Computed values

When a substitutional antimony impurity at the carbon site in tungsten carbide in P$\bar{6}$m2, hexagonal is calculated with DFT (r2SCAN) (remark: not checked against measurements), the solution energy of Sb relative to bulk Sb and diamond is 8.96 eV.

We ran hybrid DFT (HSE06) on interstitial O near the interface of SiO2 on Si3N4 (5.8 Å into the amorphous SiO2 from interface 1, bonded to 1 O + 1 Si at charge 0, bonded to 2 Si at charge -2) (remark: one site in one model; shallow levels aren't counted; the defect moves or rebonds away from this site; its depth differs with its charge) and found that its equilibrium charge state for E$_{F}$ = E$_{VBM}$ of a-Si$_{3}$N$_{4}$ is 0.00 e and its thermodynamically stable charge state for E$_{F}$ at the a-Si$_{3}$N$_{4}$ CBM is -2 e.

When an O atom (bonded to 2 Ga and 1 Zn; 3.98 Å from the defect) at an O vacancy holding two H (charge 0; as two H on metals; the missing O was bonded to 2 Ga and 1 Zn; nearest metals Ga at 1.7 Å, Zn at 1.8 Å, Ga at 2.1 Å, Ga at 3.0 Å and Ga at 3.3 Å) in amorphous Ga-Zn-O with Ga:Zn = 2:1 is calculated with DFT (r2SCAN) (remark: such values missed their lab check; a learned potential made the glass), the ¹⁷O quadrupole coupling C_Q (eQV_zz/h) is 5.67 MHz and the asymmetry η$_{Q}$ of the quadrupole coupling tensor is 0.26.

We ran PBE0-D3(BJ)/SMD//B3LYP-D4 on the aqueous cleavage of the Ge-Si bond of GeH2-Si on an edge of a ten-atom cage cut from silicon and capped with H, as on a (100) face, with Si elsewhere (a cluster model of SiGe) by water (in neat water with 3 additional explicit waters, direct route without adduct formation) (remark: this method missed its lab check; in ωB97M-V/SMD it lies below a neighboring minimum, so is no barrier from that side) and found that its ΔG(separated reactants → TS2) at 25 °C (H transfer) is 155.2 kJ/mol.

We ran PBEsol + Landauer transport on nickel at a coherent Σ3 (111)[1$\bar{1}$0] twin boundary in face-centered cubic rhodium (dopant on Rh site, 1.33 dopant atoms/nm²) (remark: the same calculation in r2SCAN missed its lab check on pure metals' clean boundaries; what a magnetic solute adds depends strongly on the functional; the functionals differ on the solute's moment; may not be converged; its magnetic state is unsure) and found that its spin-up RA product is 0.217 fΩ m² and its spin-down resistance-area product is 0.217 fΩ m².

When the band of the antisymmetric Si-N stretch of NH bonded to two Si (one mode per cell) at the reacting site after the step Ru(dmbd)(CO)3 → Ru(dmbd)(CO)2* + CO (dmbd = 2,3-dimethylbutadiene) on (0001) face of beta-Si$_{3}$N$_{4}$ carrying 6.0 NH$_{2}$ sites and 6.0 NH sites per nm² (A$_{cell}$ = 1.5 nm²) is calculated with r²SCAN+rVV10 (remark: not checked against measurements; the product may have lower forms), the integrated IR absorption intensity per cell, polarised along the surface normal is 0.1 km/mol.

We ran r²SCAN on r²SCAN+rVV10 geometries on a surface N atom (bonded to 3 H and Hf; 1.0 Å above the adsorbate-free surface's top heavy atom) beside reacted H2O (split into OH (on Hf) and H (on N)) on aminated m-HfO$_{2}$(001) with 3.8 bridging NH$_{2}$/nm² and 3.8 bridging OH/nm² (adsorbed at a surface density of 0.95 × 10¹⁴ per cm²) (remark: the surface is metastable, as it has a lower form; other products may be lower) and found that its Bader effective charge of nitrogen in the ground state is -1.28 e and its Bader charge of N with the core hole (hole charge included) is -1.28 e.

We ran TASK on r²SCAN geometries on heavily vanadium-doped ZnO (P63mc, 6.25% of the zinc replaced, 2.6×10²¹ dopant atoms/cm³) (neutral dopants on a regular lattice, r2SCAN cell of the dopant-free crystal, SOC off) (remark: the same calculation in HSE06 missed its lab check; dopant states pin the Fermi level, so the carrier count is an estimate) and found that its Drude effective mass in the c direction of the dopant-free host with the same number of electrons in rigid bands is 0.505 m_0 and its basal-plane (⊥ c) electron conductivity mass of the pristine host under equivalent rigid-band n-type doping is 0.526 m_0.

We ran PBEsol ΔSCF on r²SCAN+rVV10 geometries on a C atom (bonded to O, and to Zr of the surface) of intact adsorbed CO on monoclinic ZrO$_{2}$($\bar{1}$11) hydroxylated to 4.5 bridged OH groups/nm² (adsorbed at a surface density of 0.75 × 10¹⁴ per cm²) (remark: not checked against measurements; less sure, as electrons probably drifted into a level that the hole pulls down) and found that its C 1s binding energy shift relative to C bonded to O in gas-phase CO is -3.34 eV.

When gaseous GaMe(OSiMe3) (name: methyl(trimethylsiloxo)gallium) is calculated with G0W0@ωB97X-D3(BJ)//ωB97X-D3(BJ) (remark: not checked against measurements), the binding energy of occupied level 1 counted down from the HOMO, degenerate levels counted once is 7.7 eV, the binding energy of occupied level 2 counted down from the HOMO, degenerate levels counted once is 10.2 eV, the binding energy of occupied level 3 counted down from the HOMO, degenerate levels counted once is 10.4 eV, the binding energy of occupied level 4 counted down from the HOMO, degenerate levels counted once is 11.1 eV, the binding energy of occupied level 5 counted down from the HOMO, degenerate levels counted once is 11.7 eV and the binding energy of occupied level 6 counted down from the HOMO, degenerate levels counted once is 11.9 eV.

When an O atom (bonded to 1 Ga and 3 Zn; 3.75 Å from the defect) at interstitial H (charge -1; as a hydroxyl; nearest metals Zn at 2.4 Å, Ga at 2.4 Å, Zn at 2.4 Å, Zn at 2.6 Å and Ga at 3.2 Å) in amorphous Ga-Zn oxide (Ga:Zn = 1:1) is calculated with DFT (r2SCAN) (remark: such values missed their lab check; a learned potential made the glass; metals trap two of the electrons; includes a lasting rearrangement of the glass; the sign means little, as η is near 1), the ¹⁷O quadrupole coupling C_Q (eQV_zz/h) is 1.72 MHz and the asymmetry η$_{Q}$ of the quadrupole coupling tensor is 0.92.

We ran LC-ωPBE-D3(BJ)/SMD//B3LYP-D4 on the reaction of H$_{3}$PO$_{4}$ with Zn(OH)(H$_{2}$O)$_{2}$–SeH (model compound for ZnSe) that cleaves the Zn–Se linkage in aqueous solution (3 additional explicit water molecules, 1 M etchant, pathway in which the metal first binds the incoming group) (remark: this method missed its lab check; the metal has fewer neighbors than in many solids, so may react far more easily than its film; the metal may hold too few waters; ωB97M-V's barriers on metals are below measured ones) and found that its effective activation Gibbs energy at 25 °C (maximum rise above the lowest preceding minimum, reactants included) is 55.0 kJ/mol and its common logarithm of the transition-state theory (TST) rate per bond per second in 1 molar etchant at 25 °C is 3.2.

When a gain peak (mostly the umbrella of CH3 bonded to Si; the lower in wavenumber of 2 such) in the infrared difference spectrum (after less before, reacting groups only, field normal to the surface, 20 cm-1 line width) of the step SiMe3Cl → SiMe3* + Cl* on bare (0001) surface of α-Al$_{2}$O$_{3}$ (A$_{cell}$ = 1.4 nm²) is calculated with r²SCAN+rVV10 (remark: not checked against measurements; other bonds also changed, which the equation doesn't show; the product may have lower forms), the infrared intensity per cell of a single line as high as the gain peak is 12 km/mol.

When an O atom (bonded to 2 In and 2 Zn; 3.99 Å from the defect) at interstitial H (charge +1; as a hydroxyl; nearest metals Zn at 2.5 Å, Zn at 2.6 Å, Zn at 2.6 Å, Zn at 2.7 Å and Zn at 2.9 Å) in amorphous In-Zn oxide (In:Zn = 1:2) is calculated with HSE06 on r²SCAN geometries (remark: such values missed their lab check; a learned potential made the glass), the ¹⁷O quadrupole coupling C_Q (eQV_zz/h) is -2.01 MHz.

When the band of the Mo-O stretch of O bonded to Mo (the lower in wavenumber of 2 such; one mode per cell) at the reacting site after the step S-H* + MoO2Cl2 → S-MoO2Cl* + HCl on 2×1-reconstructed (100) face of germanium with each row consisting of identically oriented SH–Ge–Ge–H dimers (A$_{cell}$ = 1.3 nm²) is calculated with rev-vdW-DF2 (remark: the product may have lower forms), the average bond length for the stretching mode is 1.724 Å.

We ran TASK on an H interstitial near where Al$_{2}$O$_{3}$ meets the (0001) face of Al$_{0.25}$Ga$_{0.75}$N (a-Al$_{2}$O$_{3}$/Al$_{0.25}$Ga$_{0.75}$N(000$\bar{1}$) (N face) interface 2, 4.6 Å into the a-Al$_{2}$O$_{3}$, 1 O bonded at q = +1, 2 Al bonded at q = -1) (remark: one site in one model; a metastable level in HSE06; the same calculation in HSE06 missed its lab check) and found that its thermodynamic charge-state transition energy (0/-1) from the valence band top of Al$_{0.25}$Ga$_{0.75}$N is 0.76 eV.

We ran PBEsol on r²SCAN geometries on gold diffusion via vacancies in Ti$_{2}$AlC in P6$_{3}$/mmc, hexagonal (on the Al sublattice, in a pair with one Al vacancy) (remark: not checked against measurements; activation energies built on it missed their lab check) and found that its migration energy in the (001) plane is 0.94 eV and its E$_{saddle}$,max (solute hops) − E$_{min}$ (solute–vacancy pair) is 0.32 eV.

We ran ωB97M-V//r²SCAN+rVV10 on the reaction Cd(Me2amd)* + F* + H(Me2amd)(g) → Cd(Me2amd)2* + HF(g) (Me2amd = N,N'-dimethylacetamidinate) at a top Cd atom (originally bonded to 7 F) on CdF$_{2}$(111) slab (A = 1.50 nm² per surface cell) (remark: not checked against measurements; a state may be metastable) and found that its ΔE of ligand uptake is 0.13 eV.

When an In atom (neighbours O at 2.11, 2.13, 2.14, 2.18 and 2.23 Å; nearest metal Ga at 2.95 Å; 4.95 Å from the defect) at an O vacancy with one H 2.3 Å away (charge 0; as H on metal; the missing O was bonded to 2 Ga and 1 Zn; the metals nearest to the vacant site are Ga at 1.6 Å, Zn at 2.6 Å, Ga at 2.9 Å, Zn at 3.4 Å and Ga at 3.4 Å) in amorphous In-Ga-Zn oxide (In:Ga:Zn = 2:3:1) is calculated with LAK on r²SCAN geometries (remark: a learned potential made the glass; this form is never the stable one in HSE06), the site-projected s spin magnetisation (PAW sphere) is 0.009 electrons, the p-projected spin density integrated over the atomic PAW sphere is 0.004 electrons and the d-orbital spin population in the atom's PAW sphere is 0.001 electrons.

When gaseous Ni(NMe2)2 (name: bis(dimethylamido)nickel) is calculated with CCSD(T)//ωB97X-D3(BJ) (remark: not checked against measurements), the first VDE of the corresponding monoanion is 1.61 eV.

When the surface reaction CH$_{3}$CH$_{2}$I_ads → C$_{2}$H$_{5}$_ads + I_ads on Ir(111) with 7.8 × 10¹⁴ cm⁻² of preadsorbed CO (lateral cell area: 1.03 nm²) is calculated with harmonic transition-state theory on rev-vdW-DF2 (remark: this method missed its lab check on clean surfaces' barriers; the layer rearranges into a higher form than its reference, and a lower one may exist; the barrier may be too high, as the path starts above the reactants' lowest state; further bonds break past the saddle), the log10(k$_{1}$/s⁻¹), forward step, T = 200 °C is 5.0, the log10(k$_{1}$/s⁻¹), forward step, T = 300 °C is 6.2, the log10(k$_{1}$/s⁻¹), forward step, T = 400 °C is 7.1 and the lg(k$_{rev}$/s⁻¹) at 300 °C, site-normalised, unit coverages is 0.7.

We ran hybrid DFT (HSE06) on a Ga vacancy near the interface of Si3N4 on the polar faces of Al0.25Ga0.75N (0.7 Å into the Al0.25Ga0.75N from interface 1, the metal face, (0001), of Al0.25Ga0.75N against Si3N4, at a site bonded to 4 N) (remark: one site in one model; includes a wider rearrangement of the stack; not converged with the cell's size; this method missed its lab check) and found that its thermodynamic charge-state transition energy (+4/+3) from the valence band top of Al$_{0.25}$Ga$_{0.75}$N is 0.08 eV, its E$_{CBM}$(Al$_{0.25}$Ga$_{0.75}$N) − ε(+4/+3) is 3.65 eV, its +4/+3 CTL referenced to the VBM of amorphous Si$_{3}$N$_{4}$ is -0.67 eV, its CTL (+4/+3) depth below the a-Si$_{3}$N$_{4}$ CBM is 5.11 eV, its thermodynamic charge-state transition energy (+3/+1) from the valence band top of Al$_{0.25}$Ga$_{0.75}$N is 0.92 eV and its E$_{CBM}$(Al$_{0.25}$Ga$_{0.75}$N) − ε(+3/+1) is 2.80 eV.

We ran r²SCAN+rVV10 on the reaction Pb* + NH3(g) → Pb(NH3)* at a top Pb atom (originally bonded to 7 F) on β-PbF$_{2}$(111) slab (A = 1.35 nm² per surface cell) (remark: not checked against measurements) and found that its ΔE of ligand uptake is -0.57 eV.

When a substitutional rhenium impurity at the silicon site in α-quartz silica (charge +1, spin 1, about C2 symmetry, nucleus: O with 2 Si at 1.60 to 1.62 Å, 3.52 Å from the atom with the most spin, mean of 2 alike) is calculated with hybrid DFT (HSE06), the isotropic hyperfine parameter a for ¹⁷O is -0.40 MHz, the axial component of the ¹⁷O hyperfine tensor, (A∥ − A$_{iso}$)/2 is -0.28 MHz, the C$_{Q}$(¹⁷O) is -5.25 MHz, the asymmetry of the EFG tensor is 0.30, the net spin within the atom's Voronoi cell is 0.002 electrons and the p-projected spin magnetization within the atom's PAW sphere is 0.001 electrons.

We ran DFT (PBEsol) on polar Pca2₁ ZrO$_{2}$ containing Zn on 3.12% of cation sites together with compensating O-site vacancies on 1.56% of O sites (film constrained in plane to the (001) net of the polar phase, biaxially strained by +2%, own lowest-energy orientation, alloy modeled by one Zr$_{31}$ZnO$_{63}$ SQS) (remark: not checked against measurements) and found that its smallest pseudocubic lattice constant is 4.990 Å, its pseudocubic lattice parameter b$_{pc}$, with a$_{pc}$ ≤ b$_{pc}$ ≤ c$_{pc}$ is 5.150 Å and its length of the longest pseudocubic cell edge is 5.356 Å.

We ran RPBE//rev-vdW-DF2 on the reaction CH3CH(CH3)OH* → CH3C(CH3)OH* + H* on Mo(110) precovered with 2.7 CH2CHCH2 per nm² (1.12 nm² cell) and found that its saddle-point energy with respect to the gaseous reactant is 1.74 eV and its ΔE$_{a}$,app (covered − clean), with gas-phase reference states is 0.77 eV.

When gaseous MnCpCl is calculated with ωB97M-V//ωB97X-D3(BJ), the ground-state spin multiplicity is 6.

We ran PBEsol ΔSCF on r²SCAN geometries on an N atom (bonded to 1 Hf at 2.15 Å and 4 Ta at 2.26 to 2.32 Å; 2.7 Å from the defect's centre; 1.0 Å outside the electrode's outer plane) at interstitial H (1.8 Å into the monoclinic HfO2(001) from the electrode's outer plane) in a stack of monoclinic HfO2(001) between TaN(001) electrodes (remark: atoms' shifts narrowly missed their lab check; one small model of the interface; the stack has a lower, rebuilt form) and found that its N 1s binding energy shift with respect to the same atom without the defect is -0.66 eV, its initial-state term of ΔE$_{B}$(N 1s) relative to the same atom in the defect-free model is -0.71 eV and its screening part of the defect-induced N 1s core-level shift (same atom, with vs. without the defect) is 0.05 eV.

We ran transition-state theory with Eckart tunneling on PBE0-D3(BJ)//ωB97X-D3(BJ) on the gas-phase oxidative addition Pt(CH3)2(CO) + N2H4 → Pt(CH3)2(NH2)2(CO) (remark: the same calculation in ωB97M-V missed its lab check on rates; spin-contaminated; may be far slower at low pressure) and found that its log10 k at 100 °C (high-pressure limit, k in cm³ molecule⁻¹ s⁻¹) is -33.9, its log10 k at 200 °C (high-pressure limit, k in cm³ molecule⁻¹ s⁻¹) is -29.8, its log10 k at 300 °C (high-pressure limit, k in cm³ molecule⁻¹ s⁻¹) is -27.1 and its log10 k at 400 °C (high-pressure limit, k in cm³ molecule⁻¹ s⁻¹) is -25.1.

We ran ωB97M-V//r²SCAN+rVV10 on the reaction Ni(py)2* + 2 F* → Ni vacancy + NiF2(py)2(g) (py = pyridine) at a top Ni atom (originally bonded to 5 F) on NiF$_{2}$(110) slab (A = 1.20 nm² per surface cell) (remark: not checked against measurements; a state may be metastable; a structure isn't fully relaxed; another spin state is close in energy) and found that its desorption energy of the volatile etch product is 5.40 eV.

When a neutral As atom on P's site in clean GaP(001)-2×4 with mixed dimers (2.36 nm² cell) is calculated with r²SCAN+rVV10, the average length of the bonds to the host lattice formed by arsenic in the topmost atomic plane is 2.49 Å, the average As–host bond length for As in the third atomic layer is 2.50 Å, the mean As-host bond length, fifth atomic layer is 2.45 Å and the mean length of the As atom's bonds to the host (in the seventh atomic layer) is 2.43 Å.

We ran PBEsol on HSE06 geometries on a defect pair of a substitutional fluorine impurity at the oxygen site and a substitutional fluorine impurity at the oxygen site in alpha-quartz germanium dioxide (charge -1, spin 1/2, about C1 symmetry, nucleus: F with 1 Ge at 1.73 Å, part of the defect, 2.58 Å from the atom with the most spin) (remark: this charge is never the stable one) and found that its net spin within the atom's Voronoi cell is 0.040 electrons.